{"formula": "tetragonal Au₂Hf₃Zr₄N₆", "sg": "I4mm", "xc": "r2SCAN", "remark": "the magnetic order is undecided", "net spin moment [Bohr magnetons per atom]": 0.05}
{"formula": "tetragonal ScTiSb", "sg": "I4/mmm", "xc": "r2SCAN+rVV10", "net spin moment [Bohr magnetons per atom]": 0.00}
{"formula": "hexagonal Y₃Zr₃AuBi₂", "sg": "P6̄2m", "xc": "r2SCAN", "remark": "the magnetic order is undecided", "net spin moment [Bohr magnetons per atom]": 0.00}
{"formula": "orthorhombic Ba₂In₂O₅", "sg": "Pbam", "xc": "r2SCAN", "net spin moment [Bohr magnetons per atom]": 0.00}
{"formula": "Ac5RuS4", "sg": "P63/mmc", "xc": "r2SCAN", "net spin moment [Bohr magnetons per atom]": 0.00}
{"formula": "orthorhombic Rb₃InSb₂", "sg": "Ibam", "xc": "r2SCAN", "net spin moment [Bohr magnetons per atom]": 0.00}
{"formula": "monoclinic HgP₆ON₁₀", "sg": "C2/m", "xc": "r2SCAN+rVV10", "net spin moment [Bohr magnetons per atom]": 0.00}
{"formula": "monoclinic Ti₆CN₃", "sg": "P2₁/m", "xc": "r2SCAN", "net spin moment [Bohr magnetons per atom]": 0.00}
{"formula": "rhombohedral MgCrO₄", "sg": "R3̄c", "xc": "r2SCAN0", "net spin moment [Bohr magnetons per atom]": 0.00}
{"formula": "monoclinic Zr₂₄Au₁₀C₁₂PS", "sg": "P2₁/m", "xc": "r2SCAN", "remark": "the magnetic order is undecided", "net spin moment [Bohr magnetons per atom]": 0.02}
{"formula": "tetragonal RbLiZnS₂", "sg": "I4̄m2", "xc": "r2SCAN+rVV10", "net spin moment [Bohr magnetons per atom]": 0.00}
{"formula": "1T-Ta2CS2", "sg": "P-3m1", "xc": "r2SCAN+rVV10", "net spin moment [Bohr magnetons per atom]": 0.00}
{"formula": "monoclinic Ba₃IrO₆", "sg": "C2/m", "xc": "r2SCAN", "net spin moment [Bohr magnetons per atom]": 0.00}
{"formula": "orthorhombic PdTi₁₁O₂₄", "sg": "C222", "xc": "HSE06", "net spin moment [Bohr magnetons per atom]": 0.00}
{"formula": "rhombohedral CdNiPd₃O₈", "sg": "R3̄m", "xc": "r2SCAN+U", "net spin moment [Bohr magnetons per atom]": 0.00}
{"formula": "tetragonal ThO₂", "sg": "P4₂/mnm", "xc": "r2SCAN+rVV10", "net spin moment [Bohr magnetons per atom]": 0.00}
{"formula": "TiNiRh2", "sg": "P4/mmm", "xc": "r2SCAN", "remark": "the magnetic order is undecided", "net spin moment [Bohr magnetons per atom]": 0.00}
{"formula": "B14As3P11", "sg": "R3m", "xc": "r2SCAN+rVV10", "net spin moment [Bohr magnetons per atom]": 0.00}
{"formula": "triclinic Ag₁₆Cd₇PdGe₈S₃₂", "sg": "P1", "xc": "r2SCANh", "net spin moment [Bohr magnetons per atom]": 0.00}
{"formula": "tetragonal Ba₂PtScO₃", "sg": "P4/nmm", "xc": "r2SCAN", "net spin moment [Bohr magnetons per atom]": 0.00}
{"formula": "Ni15MnO16", "sg": "Immm", "xc": "r2SCAN+U", "net spin moment [Bohr magnetons per atom]": 0.00}
{"formula": "cubic Ba₂ZnTeO₆", "sg": "Fm3̄m", "xc": "r2SCAN+rVV10", "net spin moment [Bohr magnetons per atom]": 0.00}
{"formula": "tetragonal NbNi₂Si₂", "sg": "I4/mmm", "xc": "r2SCAN", "net spin moment [Bohr magnetons per atom]": 0.00}
{"formula": "monoclinic Na₂AgSbO₄", "sg": "P2/c", "xc": "PBEsol", "net spin moment [Bohr magnetons per atom]": 0.00}